formula & case & functional & remark & adiabatic ionisation energy [eV] \\
\hline
gaseous TeH(NMe2) & name: (dimethylamido)hydridotellurium & CCSD(T)//ωB97X-D3(BJ) & not checked against measurements; the ion is at best metastable & 7.55 \\
gaseous Hf(NMe2)2(SMe) & name: bis(dimethylamido)(methanethiolato)hafnium & ωB97M-V//ωB97X-D3(BJ) & not checked against measurements & 5.57 \\
gaseous Mn(NH2)(CO)3 & name: amidotricarbonylmanganese & B2GP-PLYP-D3(BJ)//ωB97X-D3(BJ) & not checked against measurements; a ground state's spin is unsure & 7.87 \\
gaseous WOCl3(py) & name: trichlorooxo(pyridine)tungsten & ωB97M-V//ωB97X-D3(BJ) & not checked against measurements & 7.57 \\
gaseous AlCl(iPr-amd) & name: chloro(N,N'-diisopropylacetamidinato)aluminium & ωB97M-V//ωB97X-D3(BJ) & not checked against measurements & 5.23 \\